five-coordinate site of GaF3(01-12), reaction Ga* + 3 F* + 3 SiH4(g) → Ga vacancy + GaH3(g) + 3 SiH3F(g) at a top Ga atom (originally bonded to 5 F), lateral cell area of 2.01 nm² / rev-vdW-DF2//r2SCAN+rVV10 (remark: r2SCAN+rVV10 missed its lab check on which materials etch) / ΔE_rxn per atom removed (overall reaction) 2.28 eV
NiF2 surface with (110) orientation, reaction Ni* + 2 F* + 2 PMe3(g) → Ni vacancy + NiF2(PMe3)2(g) at a top Ni atom (originally bonded to 5 F), lateral cell area of 1.20 nm² / RPBE//r2SCAN+rVV10 (remark: not checked against measurements) / ΔE_rxn per atom removed (overall reaction) 0.33 eV